Task: estimate the DFT-HSE06 result for a calcium dopant on a copper site (Ca_Cu) in SrCu₂O₃ (strontium copper oxide) [Cmmm, no. 65] (1 of 12 replaced).
Answer: DOS within ~0.4 eV of E_F 0.229 states/eV per atom

Task: estimate the DFT-HSE06 result for a mercury dopant on an aluminum site (Hg_Al) in intermetallic NiCu₂Al [P4/mmm, no. 123] (1 of 8 replaced).
Answer: DOS within ~0.4 eV of E_F 0.322 states/eV per atom

Task: estimate the DFT-HSE06 result for Sn substituting for Mg in MgSc3Au2 [Pmc21] (1 in 4) (remark: doubtful: it includes the strain energy of another functional's geometry).
Answer: substitutional energy -0.33 eV

Q: What does DFT-HSE06 give for a gallium dopant on a germanium site (Ga_Ge) in cubic lutetium pyrogermanate (1 of 8 replaced)?
A: The substitutional energy is 2.63 eV.

Task: estimate the DFT-r2SCAN result for the (010) face of Si₂CGe [C2/m, no. 12] (slab thickness = 3.5 Å) (remark: doubtful: it includes the strain energy of another functional's geometry).
Answer: surface energy σ 0.67 J/m2

Q: What does vdW-DF-cx give for a barium dopant on a lanthanum site (Ba_La) in La₂Ir₄Sn₃Sb (lanthanum iridium tin antimonide) [C222, no. 21] (1 of 6 replaced)?
A: The DOS within ~0.4 eV of E_F is 0.504 states/eV per atom.

Task: estimate the DFT-PBEsol result for intermetallic Be₈HfZr₃ [Fmmm, no. 69].
Answer: longitudinal acoustic velocity (polycrystalline average) 6.846 km s⁻¹, polycrystalline transverse sound velocity 4.241 km s⁻¹ and Debye temperature from elastic constants 589.1 K

Task: estimate the HSE12s result for the (100) surface of Hf5In2 [C2/m] (18.9 Å film).
Answer: computed bandgap energy 0.00 eV

Q: What does AM05 give for a bismuth dopant on a manganese site (Bi_Mn) in Heusler MnCo₂Sn (1 of 8 replaced)?
A: The DOS within ~0.4 eV of E_F is 0.481 states/eV per atom, the degree of spin polarisation around E_F is 22.20 %, the cell spin magnetic moment is 38.16 μ_B and the largest single-site spin moment (m_max) is 3.233 μ_B.

Q: What does DFT-r2SCAN give for a hydrogen dopant on an oxygen site (H_O) (site 1 of 3) in sulfur trioxide [P2₁/c, no. 14] (1 of 24 replaced) (remark: doubtful: it includes the strain energy of another functional's geometry)?
A: The substitutional energy is 2.46 eV.

Task: estimate the PET-OMAD-S (machine-learned potential) result for Ti2CAs [R-3m] (remark: doubtful: it relaxed to a cell whose proportions differ from the given one's by over 8%).
Answer: elastic stiffness constant C44 47.18 GPa, Poisson's ratio (Voigt–Reuss–Hill average) 0.367, longitudinal acoustic velocity (polycrystalline average) 6.184 km s⁻¹, polycrystalline transverse sound velocity 2.833 km s⁻¹ and Debye temperature from elastic constants 403.1 K

Task: estimate the DFT-HSE06 result for intermetallic CsKZnSn [Amm2, no. 38].
Answer: computed widest gap in the density of states around E_F 0.771 eV and computed E_gap (HOMO-LUMO) 0.771 eV

Task: estimate the HSE06+D3(BJ) result for a neutral vacancy on the platinum sublattice (V_Pt) (site 1 of 3) in Pt₃SnSeS₇ [Cm, no. 8] (pure-element reservoirs, 24-atom supercell) (remark: doubtful: it includes the strain energy of another functional's geometry).
Answer: formation energy 4.14 eV

Task: estimate the DFT-r2SCAN result for intermetallic TiIrCo₄ [F4̄3m, no. 216] (remark: doubtful).
Answer: DOS within ~0.4 eV of E_F 0.960 states/eV per atom, degree of spin polarisation around E_F -48.10 % and largest single-site spin moment (m_max) 1.891 μ_B

Task: estimate the optB88-vdW result for the (100) face of intermetallic RuIr₂Cu₂Al₄ [I4̄m2, no. 119] (slab thickness = 8.1 Å) (remark: doubtful: it includes the strain energy of another functional's geometry).
Answer: surface energy σ 0.53 J/m2

Q: What does BEEF-vdW give for intermetallic IrCoAl₂ [P4/mmm, no. 123]?
A: The enthalpy of formation is -0.78 eV/atom.